Calculated properties

SrMg5Pd2 [Immm] by SevenNet-0 (machine-learned potential) -> compression modulus 46 GPa
ordered In0.2Al0.8N [R-3m] by PBEsol -> compression modulus 242 GPa
NaCaScF6 [P3] by TASK -> computed bandgap energy 7.7 eV
Y2LuAuZn2 [P-3m1] by PBEsol -> formation enthalpy -0.5 eV atom⁻¹